Formula & Space group & Case & Method & Remark & Result \\
\hline
NbSrSb2 & R-3m & - & MS2 & - & electronic DOS in a window of about ±0.2 eV centered on the Fermi energy 0.677 states/eV per atom; average electron speed at the Fermi level 3.142 10⁵ m/s \\
Pt2S2SeTe & P1 & P1 ordering, 50% unlike pairs & rev-vdW-DF2 & - & ΔE_f -0.39 eV per atom \\
LuCaNaH6 & P-6 & - & PBEsol & without LO-TO splitting & ω_max(Γ) 1218 cm⁻¹ \\
Ag4Si3 & I4mm & on the lattice of Ag4Al3 & r2SCAN & - & average nearest-neighbor distance ⟨d_NN⟩ 2.793 Å; mean distance between the silicon site and the 12 closest atoms 2.821 Å \\
AlAg4Sc5 & P4/mmm & - & HSE06 & - & mean atomic volume 20.1 Å3/atom \\
LaYAl2 & Amm2 & - & HSE06 & doubtful: it includes the strain energy of another functional's geometry & structural energy difference relative to the P4/mmm form 35.36 meV per atom \\
PbHf4Se8Te2 & P3m1 & - & r2SCAN+rVV10 & - & density 7.429 g/cc; average nearest-neighbor distance ⟨d_NN⟩ 2.723 Å; lattice parameter a 3.830 Å; unit-cell edge length c 31.82 Å; mean distance between the lead site and the 6 closest atoms 2.788 Å \\
BiNi2SbAs2 & P21 & - & r2SCAN & - & electronic DOS in a window of about ±0.4 eV centered on the Fermi energy 0.385 states/eV per atom \\
TiZr2S2Se4 & P3m1 & - & r2SCAN+D3(BJ) & - & mean atomic volume 23.4 Å3/atom \\
CuFe2Zr3 & Cmmm & (001)-plane biaxial strain: +2% & PBEsol & - & electronic DOS in a window of about ±0.2 eV centered on the Fermi energy 0.690 states/eV per atom; E_strained − E_unstrained 9.991 meV per atom; mean in-plane normal stress in the tension-positive convention 5.171 GPa \\
NiPtFe6 & P4/mmm & P4/mmm ordering, 33% unlike pairs & PBEsol & doubtful: the cells may differ in a second way, such as a distortion that only some of them made, so their differences needn't come from the stated change & ΔE vs. Fm-3m order -20.45 meV per atom \\
Co3RhNb2 & R-3m & - & r2SCAN & - & density 9.780 g/cc; average nearest-neighbor distance ⟨d_NN⟩ 2.523 Å; lattice parameter a 4.754 Å; unit-cell edge length c 12.12 Å; mean distance between the rhodium site and the 6 closest atoms 2.441 Å \\
Cu5Ag3 & P2/m & (001)-plane biaxial strain: +1.5% & HLE17 & doubtful: the k-mesh, or the interpolation on it, may be too coarse & electronic DOS in a window of about ±0.2 eV centered on the Fermi energy 0.263 states/eV per atom \\
Bi3Se3O2 & I4/mmm & - & HSE06+D3(BJ) & - & computed minimum vertical band gap 0.906 eV \\
Ni2Zr3HfGe2Si2 & Cm & (010)-plane biaxial strain: -3% & r2SCAN & doubtful: the average over energy may be far from the value at the Fermi level itself, and can even change the other way & electronic DOS in a window of about ±0.2 eV centered on the Fermi energy 0.459 states/eV per atom \\
PdCo3Ge4 & C2/m & - & r2SCAN+rVV10 & - & ΔE_f -0.11 eV per atom \\